Calculated properties

a-Ga-Zn-O (cation ratio Ga:Zn = 5:1), O atom (bonded to 2 Ga and 1 Zn at 1.85 to 1.95 Å), quenched structure 8, no defects; LAK on r2SCAN geometries (remark: such values missed their lab check; a learned potential made the glass; the sign means little, as η is near 1); C_Q(¹⁷O) -3.19 MHz
am-InGaZnO$_4$, O atom (bonded to 2 In, 1 Ga and 1 Zn; 2.98 Å from the defect) at an O vacancy holding two H (charge 0; as one H on metal and a hydroxyl; the missing O was bonded to 3 In; nearest metals In at 2.0 Å, In at 2.2 Å, In at 2.3 Å, Zn at 3.0 Å and In at 3.2 Å); r2SCAN (remark: such values missed their lab check; a learned potential made the glass; includes a lasting rearrangement of the glass); C_Q(¹⁷O) -1.60 MHz; asymmetry η$_Q$ of the quadrupole coupling tensor 0.67